First-principles data

According to DFT (r2SCAN), TiMnCoSn (No. 216) (for T = 300 K) has a median free path (heat carriers) of 13 nm, a median speed (heat carriers) of 2.3 km/s and a median lifetime (heat carriers) of 5.0 ps.
According to DFT (r2SCAN), M'-HoTaO$_4$ has a highest polar longitudinal frequency of 833 cm-1.
According to r2SCAN+U+rVV10, Rb$_3$Mn$_2$Br$_7$ (No. 139) has an energy above hull of 11 meV/atom and a density of 3.96 g/cm³.
At the r2SCAN+SOC level, CB electrons in Cd$_4$BeTe$_5$ (No. 82) shows a Seebeck coefficient at 600 K (doping 1e+18 per cm³) of -315 μV/K, a Seebeck coefficient at 600 K (doping 1e+19 per cm³) of -140 μV/K and a Seebeck coefficient at 600 K (doping 1e+20 per cm³) of -47 μV/K.
According to r2SCAN+SOC, monoclinic GeP (remark: The undoped crystal's own electrons and holes change the coefficient by 10 μV/K or more up to 10¹⁹ per cm³ at 900 K, and the second set's often at heavier doping and lower temperature too. Those values hang on the gap, and on giving electrons and holes the same relaxation time. r2SCAN usually makes a gap too narrow. HSE06 gives these bands a gap of 1.10 eV) has a undoped carriers of each sign (600 K) of 5.6e+16 per cm³ and a undoped carriers of each sign (900 K) of 1.3e+18 per cm³.
According to r2SCAN+SOC, p-type transport in monoclinic ZnWO$_4$ has a Seebeck coefficient at 600 K (doping 1e+18 per cm³) of 810 μV/K, a Seebeck coefficient at 600 K (doping 1e+19 per cm³) of 612 μV/K, a Seebeck coefficient at 600 K (doping 1e+20 per cm³) of 414 μV/K and a Seebeck coefficient at 600 K (doping 1e+21 per cm³) of 218 μV/K.
According to r2SCAN+SOC, p-type transport in Na$_2$La$_2$Ti$_3$O$_{10}$ (No. 139) has a Seebeck coefficient at 900 K (doping 1e+18 per cm³) of 860 μV/K, a Seebeck coefficient at 900 K (doping 1e+19 per cm³) of 662 μV/K, a Seebeck coefficient at 900 K (doping 1e+20 per cm³) of 463 μV/K and a Seebeck coefficient at 900 K (doping 1e+21 per cm³) of 264 μV/K.
According to DFT (r2SCAN), La2RhCuAs2O2 (P-4m2) has a mean on site force constant (La) of 161 N/m, a mean on site force constant (Rh) of 134 N/m, a mean on site force constant (Cu) of 71 N/m, a mean on site force constant (As) of 131 N/m and a mean on site force constant (O) of 124 N/m.